Calculated properties

crystal	space group	functional	bare intraband plasma frequency ħω_p [eV]	plasmonic quality factor −ε_1/ε_2 at 633 nm	fraction of incident sunlight absorbed by an opaque specimen [%]	fraction of daylight transmitted by a 10-nm-thick film [%]	average imaginary part of the interband relative permittivity (800–2500 nm)
cubic CoIr7	Fm-3m	DFT (r2SCAN)	8.38	0.59	22	10	66